When Mg migration along the fcc Rh Σ11 (113)[1$\bar{1}$0] symmetric tilt GB is calculated with DFT-PBEsol (remark: the same calculation in r2SCAN missed its lab check), the migration barrier of the pair of substitutional Mg and a vacancy on Rh sites (along [1-10]) is 1.43 eV and the migration barrier of the pair of substitutional Mg and a vacancy on Rh sites (along [33-2]) is 2.30 eV.